Computed values

According to r2SCAN, Fe1 Sb1 Se1 (space group P2₁/c, No. 14) ((001) plane strained biaxially by +2.4%, remaining dimensions unchanged) has a mean distance to the nearest neighbour of 2.427 Å, a shortest distance from Fe to its first shell of neighbours of 2.347 Å and a longest distance from Fe to its first shell of neighbours of 2.830 Å.
According to r2SCAN+D3(BJ), C₃H₅NTe₂ (space group P-1, No. 2) (with the lattice vectors of C₃H₅NSe₂) has a mean distance to the nearest neighbour of 1.276 Å and a mean distance from the Te site to its first shell of neighbours of 2.092 Å.
According to r2SCAN, Ga2 Se2 Te1 (space group P1, No. 1) ((001) plane strained biaxially by +2.4%, remaining dimensions unchanged) has a mean distance to the nearest neighbour of 2.443 Å, a shortest distance from Se to its first shell of neighbours of 2.356 Å and a longest distance from Se to its first shell of neighbours of 2.507 Å.
At the r2SCAN level, Mg7Se5Te2 (space group R3m) (+2% uniaxial strain along [11-20], other dimensions held) shows a mean distance to the nearest neighbour of 2.610 Å, a shortest distance from Mg to its first shell of neighbours of 2.582 Å and a longest distance from Mg to its first shell of neighbours of 2.804 Å.
According to PBEsol, B1 Ga3 N2 P2 (space group Pm, No. 6) (with the lattice vectors of Ga₃BN₂As₂) has a mean distance to the nearest neighbour of 1.926 Å and a mean distance from the P site to its first shell of neighbours of 2.600 Å.
According to r2SCAN, Al3 Cu2 Ir2 (space group I4mm, No. 107) (with the lattice vectors of Co₂Cu₂Al₃) has a mean distance to the nearest neighbour of 2.460 Å and a mean distance from the Ir site to its 8 nearest neighbours of 2.532 Å.
At the r2SCAN level, Hf4 N4 Zr1 (space group I4/m, No. 87) ((001) plane strained biaxially by -1.5%, remaining dimensions unchanged) shows a mean distance to the nearest neighbour of 2.193 Å, a shortest distance from Hf to its first shell of neighbours of 2.182 Å and a longest distance from Hf to its first shell of neighbours of 2.253 Å.
According to r2SCAN+D3(BJ), AuCuBi2O2S2 (space group P-4m2) (on the lattice of AgCuBi2O2S2) has a mean distance to the nearest neighbour of 2.439 Å and a mean distance from the Au site to its 8 nearest neighbours of 2.653 Å.
At the HSE06+D3 level, Cl6 Ga1 In1 (space group C2, No. 5) (with the lattice vectors of InAlCl₆) shows a mean distance to the nearest neighbour of 2.390 Å and a mean distance from the Ga site to its 6 nearest neighbours of 2.372 Å.
According to r2SCAN+rVV10, V2MoSe4Te2 (space group P3m1) (on the lattice of Ta2MoSe4Te2) has a mean distance to the nearest neighbour of 2.594 Å and a mean distance from the V site to its 6 nearest neighbours of 2.535 Å.
According to r2SCAN, Al1 Re8 Ti3 (space group P3m1, No. 156) ((0001) plane strained biaxially by +3%, remaining dimensions unchanged) has a mean distance to the nearest neighbour of 2.703 Å, a shortest distance from Al to its first shell of neighbours of 3.008 Å and a longest distance from Al to its first shell of neighbours of 3.229 Å.
According to r2SCAN, Hf2 Ir3 Mo1 Ti2 (space group I-4m2, No. 119) ((001) plane strained biaxially by +1%, remaining dimensions unchanged) has a mean distance to the nearest neighbour of 2.773 Å, a shortest distance from Ti to its first shell of neighbours of 2.772 Å and a longest distance from Ti to its first shell of neighbours of 3.240 Å.
According to r2SCAN, rocksalt LaS (space group Fm-3m, No. 225) (with the lattice vectors of ThS) has a mean distance to the nearest neighbour of 2.862 Å and a mean distance from the La site to its 6 nearest neighbours of 2.862 Å.
According to PBEsol, Cl6 Cr1 Cu1 Rb2 (space group P-3m1, No. 164) (magnetic ordering: UUD) has a mean distance to the nearest neighbour of 2.580 Å.
According to r2SCAN+rVV10, S8 Ta1 W3 (space group P-6m2, No. 187) (with the lattice vectors of TaW₃Se₈) has a mean distance to the nearest neighbour of 2.459 Å and a mean distance from the S site to its 3 nearest neighbours of 2.459 Å.
According to HSE06, beta-Zn₂V₂O₇ (space group C2/m, No. 12) (+3.6% shear deformation between [010] and [100]) has a mean distance to the nearest neighbour of 1.746 Å, a shortest distance from O to its first shell of neighbours of 1.657 Å and a longest distance from O to its first shell of neighbours of 1.740 Å.
At the HSE06 level, Al10 Mg1 O16 (space group R3m, No. 160) (ε = +1.6% along [1-100], all other strain components zero) shows a mean distance to the nearest neighbour of 1.822 Å, a shortest distance from Al to its first shell of neighbours of 1.753 Å and a longest distance from Al to its first shell of neighbours of 2.042 Å.
According to r2SCAN, Nb2 O9 Pb3 Ti1 (space group P-3m1, No. 164) (with the lattice vectors of Ba₃Nb₂TiO₉) has a mean distance to the nearest neighbour of 2.177 Å and a mean distance from the Pb site to its 12 nearest neighbours of 2.877 Å.
At the HSE06 level, Al5 As1 In2 Sb6 (space group R3m, No. 160) ((0001) plane strained biaxially by -4.5%, remaining dimensions unchanged) shows a mean distance to the nearest neighbour of 2.589 Å, a shortest distance from As to its first shell of neighbours of 2.513 Å and a longest distance from As to its first shell of neighbours of 2.594 Å.
At the PBEsol level, Co2 Pt1 Sc1 (space group P4/mmm, No. 123) (90° spin-spiral state) shows a mean distance to the nearest neighbour of 2.663 Å.
At the PBEsol level, Au6NiBi (space group P4/mmm) (on the lattice of Pd6NiBi) shows a mean distance to the nearest neighbour of 2.694 Å and a mean distance from the Au site to its 12 nearest neighbours of 2.783 Å.
According to r2SCAN, Br5 In2 K3 (space group I4/mmm, No. 139) ((100) plane strained biaxially by -3.6%, remaining dimensions unchanged) has a mean distance to the nearest neighbour of 3.181 Å, a shortest distance from In to its first shell of neighbours of 3.191 Å and a longest distance from In to its first shell of neighbours of 3.248 Å.
According to r2SCAN, Au2 Mg3 Y3 (space group P-62m, No. 189) (with the lattice vectors of Y₃Au₂Ag₃) has a mean distance to the nearest neighbour of 2.934 Å and a mean distance from the Mg site to its 12 nearest neighbours of 3.247 Å.
At the r2SCAN level, Pt5 Yb1 (space group P6/mmm, No. 191) (ε = +2.4% along [0001], all other strain components zero) shows a mean distance to the nearest neighbour of 2.749 Å, a shortest distance from Pt to its first shell of neighbours of 2.659 Å and a longest distance from Pt to its first shell of neighbours of 2.722 Å.
According to HSE06, tetragonal rutile SnO₂ (+0.75% shear deformation between [110] and [001]) has a mean distance to the nearest neighbour of 2.059 Å, a shortest distance from Sn to its first shell of neighbours of 2.058 Å and a longest distance from Sn to its first shell of neighbours of 2.067 Å.
At the HSE06+D3 level, Hf1 S3 Se5 Zr3 (space group Cm, No. 8) (+1.5% shear deformation between [010] and [100]) shows a mean distance to the nearest neighbour of 2.597 Å, a shortest distance from S to its first shell of neighbours of 2.536 Å and a longest distance from S to its first shell of neighbours of 2.570 Å.
At the r2SCAN level, Ni2 P4 Pd2 Ti3 (space group Pm, No. 6) (with the lattice vectors of Zr₃Pd₂Ni₂P₄) shows a mean distance to the nearest neighbour of 2.404 Å and a mean distance from the Ti site to its first shell of neighbours of 2.906 Å.
At the r2SCAN+rVV10 level, C14H24CoN2O15As4 (space group C2/c) (on the lattice of C14H24CoN2O15P4) shows a mean distance to the nearest neighbour of 1.190 Å and a mean distance from the As site to its 3 nearest neighbours of 1.689 Å.
According to r2SCAN, InAg2Sn4 (space group C2/m) (on the lattice of PdAg2Sn4) has a mean distance to the nearest neighbour of 2.819 Å and a mean distance from the In site to its 8 nearest neighbours of 2.912 Å.
At the r2SCAN level, Ba3 Ge1 O1 (space group Pm-3m, No. 221) (with the lattice vectors of Ba₃SiO) shows a mean distance to the nearest neighbour of 2.903 Å and a mean distance from the Ge site to its 12 nearest neighbours of 3.791 Å.
At the r2SCAN level, Mo4 Pt4 Ru4 Ta1 W3 (space group Immm, No. 71) ((001) plane strained biaxially by -4.5%, remaining dimensions unchanged) shows a mean distance to the nearest neighbour of 2.631 Å, a shortest distance from W to its first shell of neighbours of 2.614 Å and a longest distance from W to its first shell of neighbours of 2.712 Å.
At the PBEsol level, Cr1 Se4 Ta2 (space group C2/m, No. 12) (with the lattice vectors of HfTa₂Se₄) shows a mean distance to the nearest neighbour of 2.606 Å and a mean distance from the Cr site to its 6 nearest neighbours of 2.641 Å.